Computed values

Pd_i in amorphous Ta40W35Si25, optimized from starting points in the largest free-volume pockets, avg. over sites by r²SCAN (remark: a learned potential made the glass) → net Bader charge on Pd in the relaxed resting position -1.27 e, VB(Pd), relaxed site 17.7 Å^3, Pd magmom, relaxed site 0 μ_B, nearest-neighbor distance of Pd in the relaxed structure 2.36 Å